compound & case & theory & remark & E_opt (vertical), electron photoionization to the conduction band from charge -3 [eV] \\
\hline
baddeleyite-type hafnium(IV) oxide & Nb_Hf-Si_Hf associate, total magnetic moment 1 μB for q = -2 and 2 μB for q = -3 & HISS & may be a broken-symmetry spin state; the pair isn't bound at some charges; such values missed their lab check & 1.81 \\